First-principles data

| Formula | Case | Theory | Remark | Transition level above valence band of amorphous In2O3 (+2/+1) [eV] | Transition level above valence band of amorphous In2O3 (+1/0) [eV] |
|---|---|---|---|---|---|
| O vacancy with 2 La substituting for 2 neighboring Hf near the a-HfO<sub>2</sub>/a-In<sub>2</sub>O<sub>3</sub> interface | in the amorphous HfO<sub>2</sub>, 1.0 Å away from interface 1 | HSE06 hybrid DFT | one site in one model; a metastable level; this method missed its lab check | 1.83 | 0.87 |